Task: estimate the r²SCAN molecular dynamics result for the recoil ejection of TiO3 from the surface of initially bare TiN(100), then modified (N replaced by 2 O: 2.8 per nm²) (kick along the outward normal to the group TiO3 as a whole with ligands that it shared with its neighbours, which has 3 Ti-N and 8 O-Ti bonds to the surface and whose Ti lies 1.64 Å below the highest atom, 0.71 nm² cell at 0 K, one trajectory after a recoil of 19.26 eV).
Answer: perpendicular kinetic energy E⊥ of TiO3 at 8.57 fs 17.47 eV, perpendicular kinetic energy E⊥ of TiO3 at 17.62 fs 13.76 eV, perpendicular kinetic energy E⊥ of TiO3 at 27.25 fs 9.97 eV, perpendicular kinetic energy E⊥ of TiO3 at 39.85 fs 6.62 eV, perpendicular kinetic energy E⊥ of TiO3 at 54.91 fs 4.28 eV and perpendicular kinetic energy E⊥ of TiO3 at 76.51 fs 2.58 eV